Calculated properties

At the evGW0 level, AgLaS3Sr (space group C2/m) shows a computed VBM–CBM gap of 2.45 eV.
According to r2SCAN+rVV10, CaNi4Sn2 (space group I4/mcm) has a Wulff shape elongation of 1.19, an ECS flatness of 1, a fractional area of the dominant set of symmetry-equivalent faces on the Wulff polyhedron of 33.8 %, an average surface energy γ_avg of the Wulff particle of 1.53 J m⁻², a nanoparticle formation energy (size 5 nm) of -0.138 eV/atom and a Wadell sphericity of the Wulff polyhedron of 0.96.
In the lab, AgCd2GaS4 (Pmn21) shows a density of 4.726 g/cm³ (orthorhombic, X-ray density). According to r2SCAN+rVV10, wurtz-stannite AgCd2GaS4 has a ρ of 4.76 g/cm³, a decomposition energy ΔE_d (compound minus competing phases) of 0 meV per atom and a cohesive energy of 3.35 eV/atom.
According to r²SCAN, Be_i in C4NbTi5 (space group C2/m) has a binding energy E_b of one inserted Be atom of -1.17 eV, a V(host + one Be atom) − V(host) of 8.0 Å³ and a change in total magnetic moment of the cell on adding one Be atom of -2.97 μB.
According to HSE06+D3, B4C16HgN16Sn (space group P-3m1) has a magnetic moment of 0.00 Bohr magnetons per atom.
According to r²SCAN, Co8Sn (space group I4/mmm) has a ρ of 9.19 g/cm³, a decomposition energy ΔE_d (compound minus competing phases) of 96 meV per atom, a cohesive energy of 4.47 eV/atom and a N(E_F) of 0.53 per eV per atom.
At the r2SCAN+rVV10 level, Ca2O8Sn3 (space group C2/m) shows a bulk modulus B of 125 GPa.
According to r²SCAN, AlF6Gd (space group Fm-3m) has a ρ of 3.81 g/cm³, a decomposition energy ΔE_d (compound minus competing phases) of 63 meV per atom and a cohesive energy of 5.67 eV/atom.
At the r²SCAN level, B2BaHfO6 (space group R-3c) shows a ρ of 5.53 g/cm³, a decomposition energy ΔE_d (compound minus competing phases) of -35 meV per atom and a cohesive energy of 6.99 eV/atom.
At the r²SCAN level, PdSiTi (space group Pnma) shows a mean E_vac for a set of vacancies of 2.22 eV.
Experimentally, Ti (phase not stated) has a mean surface energy of 1.7 J/m² (high temperature, printed temperature unit doubtful). According to r²SCAN, the Ti (520) surface (space group P4_132) has a surface energy of 1.97 J m⁻².
According to r2SCAN+rVV10, the ordered Sn0.5Ge0.5 (311) surface (space group F-43m) has a surface energy of 1.10 J m⁻².
At the r²SCAN level, the Dy2Ni3Si5 (021) surface (space group Ibam) (no spin) shows a work function φ of 4.26 eV.
According to r²SCAN, Va_N^{0} in Mg5N8Ta3 (space group R-3m) (N-rich) has an E_f of 3.62 eV.
According to r²SCAN, the (10-12) surface of Nb3AlC2 (space group P63/mmc) has a surface energy of 2.41 J m⁻².
At the HSE level, CsS3ScZn (space group Cmcm) shows a computed VBM–CBM gap of 3.18 eV.